DFT results

1. 4H-SiC, Na in an interstitial position (Na_i), 4H host, orientation-averaged, 1×10²⁰ defects per cm³ in charge state +1, scattering by free electrons and holes omitted: r2SCAN + T-matrix and Boltzmann transport (remark: this method missed its lab check on dopants that give free carriers; the defect's scattering is probably a little low) decrease in the lattice contribution to the thermal conductivity at room temperature 32 %, thermal resistivity increment ΔW (300 K) 1.1 m K/kW
2. Mo(NtBu)2(NMe2)2 adsorbed on dried amorphous SiO2, with strained, exposed Si and 1.4 free OH per nm², molecular adsorption, coverage 0.34 nm⁻²: ωB97M-V//r2SCAN+rVV10 (remark: the same calculation in r2SCAN+rVV10 missed its lab check; one small patch, and a learned potential made the glass; the surface is metastable, as it has a lower form) adsorption energy, defined as E(adsorbate/surface) − E(surface) − E(free adsorbate) -3.57 eV
3. O interstitial in amorphous Ga-Zn-O (Ga:Zn = 1:1), site relaxing to an O–O peroxide dimer in the 0 charge state, with neighbors Ga at 1.88 Å and Zn at 1.99 Å on one end, two Zn at 1.98 and 1.98 Å on the other: DD-PBE0 (remark: a learned potential made the glass; not checked against measurements, and a related check on crystals missed; a single hole may be bound too weakly; one site in one model) (0/-1) CTL below the CBM 1.16 eV, (-1/-2) CTL below the CBM 1.85 eV, (0/-1) CTL above the VBM 2.65 eV, (-1/-2) CTL above the VBM 1.96 eV
4. H at an interstitial site in amorphous In-Ga-Zn oxide (In:Ga:Zn = 1:4:1 at. ratio), N = 174 atoms, sample 8, EF − E_CBM = 0, with respect to ½H2: r²SCAN (remark: a learned potential made the glass; not checked against measurements; includes a lasting rearrangement of the glass) defect formation energy at the lowest-energy site (q = -1, OH beside two trapped electrons) 0.13 eV
5. gaseous GaHF, name: fluorohydridogallium: ωB97M-V//ωB97X-D3(BJ) contribution of gallium 4p atomic orbitals to the molecular orbital that loses an electron on vertical ionization 32 %, contribution of gallium 4s atomic orbitals to the molecular orbital that loses an electron on vertical ionization 32 %, contribution of hydrogen 1s atomic orbitals to the molecular orbital that loses an electron on vertical ionization 20 %, contribution of fluorine 2p atomic orbitals to the molecular orbital that loses an electron on vertical ionization 8 %, proportion of the orbital losing an electron on vertical ionization that is not described by the free atoms' occupied shells 7 %, RMS radius of the vertically ionized orbital 1.7 Å
6. HfPdSi (hafnium palladium silicide) (Pnma, orthorhombic), structure optimized with r2SCAN, axes chosen so that c > a > b: r2SCAN + SOC + Boltzmann transport with a constant mean free path (remark: the same calculation in r2SCAN missed its lab check; its Fermi surface is small, so slight doping could change this greatly; the mean Hall coefficient's sign depends on the scattering that is assumed) ordinary low-field Hall coefficient RH for B ∥ a at 295 K (negative for electrons) -105 ×10⁻¹⁰ m³/C, weak-field ordinary Hall coefficient at 295 K with the magnetic field along the b axis 96.4 ×10⁻¹⁰ m³/C, low-field ordinary RH (295 K, H ∥ c) 56.1 ×10⁻¹⁰ m³/C, directionally averaged low-field Hall coefficient R0 at T = 295 K 15.8 ×10⁻¹⁰ m³/C
7. gas-phase reaction P(vinyl)Cl2 → PCl2 + vinyl: r2SCAN-D4//PBE0-D3(BJ) (remark: not checked against measurements) ΔH_diss(298 K) of the bond 300.6 kJ/mol
8. Co (P63/mmc, hexagonal), cleavage along a (0001) plane doped with Se at Co sites, Se areal density 4.78 nm⁻², i.e. 1 per 4 in-plane primitive cells, uncharged cell, interlayer spacing 1.98 Å at the cut: GGA-PBEsol (remark: this method missed its lab check) relaxed ΔW_sep per Se atom (bulk-to-surface E_seg, negative if embrittling) -1.95 eV, relative shift of the relaxed separation work from the pure-crystal value -29.5 %
9. InAs (F-43m) with C on 3.7% of the In sites (6.6×10²⁰ cm⁻³), periodic array of neutral dopants, at the undoped r2SCAN+rVV10 lattice, no spin-orbit coupling: LAK on r2SCAN geometries (remark: not checked against measurements; its carriers are neither clearly free nor bound) shift of the valence band maximum on doping, referenced to the host atomic cores -0.020 eV, retained spectral weight at the valence band maximum (VBM) 94 %, projection of the VBM state onto C 0.3 %
10. wurtzite GaN with Ca on 25% of the cation sites and Ti on 25% of the cation sites, stress-free, one quasi-random Ga24Ca12Ti12N48 cell: LDA (remark: not checked against measurements) ε11^S (static, ⊥ c) 12.57, static dielectric constant along c at fixed strain 14.80
11. reaction EtCpH* → (EtCp)* + H* on Si-terminated CoSi2(111), EtCpH: 1-ethylcyclopentadiene: harmonic transition-state theory on r2SCAN+rVV10//rev-vdW-DF2 (remark: the same calculation in rev-vdW-DF2 missed its lab check on barriers) log10 of the forward rate coefficient in s⁻¹ at 200 °C 6.4, log10 of the forward rate coefficient in s⁻¹ at 300 °C 7.9, log10 of the forward rate coefficient in s⁻¹ at 400 °C 9.0, log10 kb (s⁻¹ per site, unit coverages) at 300 °C 4.9, log₁₀ of the surface reaction probability per collision from the gas phase at 300 °C 0.0
12. CH3C(CH3)N(ads) → CH3C(CH2)N(ads) + H(ads) on the Mo(321) surface: optB88-vdW//rev-vdW-DF2 (remark: the same calculation in rev-vdW-DF2 missed its lab check) ETS − EIS, with the adsorbed reactant as initial state 0.26 eV
13. •Si≡C3 defect near the interface of SiO2 on polar-face 4H-SiC in model 2, 0.8 Å into the 4H-SiC from interface 1, the Si face, (0001), of 4H-SiC against SiO2, Fermi level at the VBM of 4H-SiC, against H2 molecules: HISS (remark: one site in one model; not checked against measurements) formation energy relative to the H-passivated site (q = +1) -0.50 eV, formation energy relative to the H-passivated site (q = 0) 1.57 eV, formation energy relative to the H-passivated site (q = -1) 5.00 eV
14. tetragonal SnO2 (P42/mnm) doped with 8.6×10²⁰ cm⁻³ Sb (3.12% of the Sn sites), periodic dopants in the neutral charge state, lattice vectors of the r2SCAN-relaxed undoped host, spin-orbit effects omitted: LAK on r2SCAN geometries (remark: the same calculation in HSE06 missed its lab check) Fermi level with the valence band maximum set to zero 3.138 eV, doping-induced increase in optical bandgap 1.111 eV, optical effective mass of electrons m*_opt 0.383 mₑ, unscreened plasma frequency 1.76 eV
15. short-circuited TiB2(0001)/Hf0.5Zr0.5O2(001)/TiB2(0001) capacitor with a polar Pca2_1 film and B-terminated electrodes, 8 cation layers thick, ordered alloy, AlB2-type TiB2 strained to match the film, abrupt interfaces, single domain, polarization relative to cubic fluorite: PBEsol with a finer k-mesh on r2SCAN+rVV10 geometries (remark: the same calculation in HSE06 missed its lab check) electron Schottky barrier height with polarization pointing away from the interface 1.83 eV, n-type Schottky barrier with polarisation pointing towards the interface 2.43 eV, depth of the valence-band maximum below the electrode Fermi level (P away from the interface) 2.27 eV, Φp (P pointing toward the interface) 1.67 eV
16. the gas-phase dissociative ionization e⁻ + RhF4 → RhF3 + F⁺ + 2 e⁻: r2SCAN-D4//ωB97X-D3(BJ) (remark: not checked against measurements) thermochemical threshold at 0 K 20.86 eV
17. cubic In2O3, S atom occupying an O lattice site (S_O), charge +2, atom: In with 5 O at 2.07 to 2.66 Å and 1 S at 2.37 Å, 2.4 Å from the defect: r2SCAN ΔSCF (remark: such values missed their lab check, which had only other elements) indium 3d core-electron binding energy minus its value at the same site in the defect-free lattice 1.02 eV, In 3d binding energy minus its site-averaged value in the defect-free lattice 1.04 eV, initial-state contribution to the In 3d core-level shift relative to the same site in the perfect crystal 1.22 eV, final-state term of the In 3d CLS (referenced to the equivalent site in the defect-free bulk) -0.20 eV
18. otherwise clean silicon (001)-2×1 surface with one phosphorus atom just beneath the site, reaction H* + H* → H2(g) (recombinative desorption) at neighbouring atoms of two dimers in one row (Si-H and Si-H), in-plane supercell area 2.36 nm²: transition-state theory on HSE06-D3(BJ)//r2SCAN+rVV10 (remark: r2SCAN+rVV10 missed its lab check on barriers; a bare dimer is flat rather than buckled in some state; its electronic state is in doubt) log10(k/s⁻¹) at 400 °C -4.4, log10(k/s⁻¹) at 600 °C -0.2, log10(k/s⁻¹) at 800 °C 2.4, log10(k/s⁻¹) at 1000 °C 4.1
19. gas-phase ion-pair formation e⁻ + TaCl4(OPh) → TaCl4⁺ + OPh⁻ + e⁻: PBE0-D3(BJ)//ωB97X-D3(BJ) (remark: not checked against measurements) thermochemical threshold at 0 K 8.19 eV
20. clean RuAl(110), C atom (bonded to H, C and S, and to Ru of the surface; one of 2 alike) of intact adsorbed thiophene, surface coverage 1.00 nm⁻²: PBEsol ΔSCF on r2SCAN+rVV10 geometries (remark: not checked against measurements; at best metastable, as a reacted form is lower) core-level C 1s binding-energy shift (relative to C bonded to H, C and S in gaseous thiophene, after adding the adsorbate-free surface's work function) -1.61 eV
21. amorphous InGaO_x (In/Ga = 3/1), O atom (bonded to 2 In and 1 Ga; to 3 In and 1 Ga without the defect; 2.02 Å from the defect) at interstitial H (charge -1; as a hydroxyl; nearest metals In at 2.5 Å, In at 2.7 Å, In at 2.7 Å, In at 2.7 Å and In at 2.8 Å): r²SCAN (remark: not checked against measurements; a learned potential made the glass; it may ionize in a larger cell; metals trap two of the electrons, and in HSE06 such forms are almost never as stable as charge +1; without the cell's charged background, about 0.2 eV higher per unit of positive charge; with the core hole its sign may differ) initial-state ΔBE(O 1s) vs. the O mean in the defect-free film 0.02 eV, O 1s binding energy shift without final-state effects, relative to the same atom in the absence of the defect -0.21 eV
22. wurtzite Al0.67Sc0.33N with 8.33% La on the cation sublattice, (0001) film, 0% biaxial strain, Al28Sc16La4N48 SQS cell, homogeneous polarization switching via the h-BN-like structure: r2SCAN+rVV10 (remark: this method missed its lab check; real films switch at far lower fields) Ec,int from the path's maximum slope, forward direction 26.6 MV/cm, intrinsic Ec from the steepest slope of the path (backward) 27.0 MV/cm
23. CH2OH* → HCHO* + H* on the Mo/N-terminated β-Mo2N(001) surface: r2SCAN+rVV10//rev-vdW-DF2 (remark: not checked against measurements; the program warned about an electronic state) ΔEr (each adsorbed species calculated separately) -0.89 eV
24. Ni2Si (nickel silicide) (Pnma, orthorhombic), stoichiometric composition: PBEsol + transition-state theory with r2SCAN vibrations (remark: the same calculation in r2SCAN missed its lab check on diffusion in compounds; a lower path may exist) diffusion activation energy Q in the a direction at 300 °C for net transport of entire formula units (not tracer diffusion) 2.93 eV, log10 of the mass-transport (not tracer) diffusion coefficient of whole formula units in cm²/s at 100 °C along the a axis -41.3, log10 of the mass-transport (not tracer) diffusion coefficient of whole formula units in cm²/s at 300 °C along the a axis -27.5, log10 of the mass-transport (not tracer) diffusion coefficient of whole formula units in cm²/s at 400 °C along the a axis -23.6
25. fragmentation of gaseous AsF4⁺ to AsF3⁺ and a neutral F atom: ωB97M-V//ωB97X-D3(BJ) (remark: not checked against measurements; unsure, as CCSD(T) disagrees) 0 K dissociation energy 4.23 eV
26. breakdown of CCHCO already adsorbed on ruthenium (0001) into CHC* and CO*: optB88-vdW//rev-vdW-DF2 (remark: the same calculation in rev-vdW-DF2 missed its lab check) ETS − EIS, with the adsorbed reactant as initial state 0.91 eV
27. a-Al2O3 (7.2 OH/nm²), reaction O-[C4H12NSi]* + AlMe3 → O-AlMe2* + [C4H12NSi]Me (AlMe3 = trimethylaluminium) at a full inhibitor layer of bis(dimethylamino)dimethylsilane (bound by SiMe2(NMe2)2 + H* → SiC4H12N* + C2H7N; 1.8 per nm²), less one molecule per cell,, supercell area 1.11 nm², p_gas = 10 Pa: transition-state theory on HSE06-D3(BJ)//r2SCAN+rVV10 (remark: not checked against measurements; from a constrained structure, not a true saddle; one patch of a glass that a learned potential made; other bonds change too; the slab has a lower form; with estimated vibrations) log10 of the net rate per site in s⁻¹ at 150 °C, ignoring competing reactions -3.8, log10 of the net rate per site in s⁻¹ at 250 °C, ignoring competing reactions -0.5, log10 of the net rate per site in s⁻¹ at 350 °C, ignoring competing reactions 1.0
28. B-Ta2O5, Nb atom occupying a Ta lattice site (Nb_Ta), atoms exchanged with reservoirs of the pure elements: HSE (remark: a hybrid suits this metal reservoir poorly; not checked against measurements) midgap formation energy 0.71 eV, stable charge state q at midgap EF 0.00 e, E_form at the VBM (q = 0) 0.71 eV, E_form at the VBM (q = -1) 5.05 eV, E_form at the VBM (q = -2) 9.77 eV
29. clean (111) surface of iridium, surface Ir atom (bonded to 9 Ir, and to Cl of the adsorbate; 0.1 Å above the adsorbate-free surface's top heavy atom; one of 2 alike) beside intact adsorbed MoOCl4, surface coverage 0.98 nm⁻²: PBEsol ΔSCF on r2SCAN+rVV10 geometries (remark: its lab check passed, but had no case like this; partly dissociated, with a bond stretched by over 18%; at best metastable, as a reacted form is lower) binding energy of the Ir 4f7/2 photoemission line (zero at the Fermi level, calibrated using one measured line) 60.62 eV, Ir 4f7/2 chemical shift referenced to the substrate's own Ir 4f7/2 line -0.18 eV
30. Si dangling bond (three O back bonds) near the SiO2/Si(001) interface (model 3), 3.6 Å into the amorphous SiO2 from interface 2, total charge 0, reaction: Si• + HCl → Si-Cl + H: HISS (remark: one path at one site in one model; the released atom ends up bonded, not free; not checked against measurements) energy change from the isolated neutral dangling bond and gaseous HCl to the initial state -0.04 eV, ETS − E(DB⁰) − E(HCl, gas) 0.39 eV, ΔE_rxn (separated reactants → separated products) -0.46 eV
31. Mg-doped polar orthorhombic Hf0.5Zr0.5O2 (Pca2₁) with Mg on 3.12% of cation sites and charge-compensating vacancies on 1.56% of O sites, mechanically free, single SQS configuration Zr16Hf15MgO63, uniform polarization flip, spacer layers turn polar and polar layers turn into spacers: HSE06 on r2SCAN+rVV10 geometries (remark: another path to the same state is lower) computed band gap (at the transition state) 5.46 eV
32. 3-layer WSe2 slab with the stacking sequence AbA BcB CbC, site order: bottom to top, uppercase = anion: HSE06 on r2SCAN+rVV10 geometries (remark: not checked against measurements) computed band gap 1.75 eV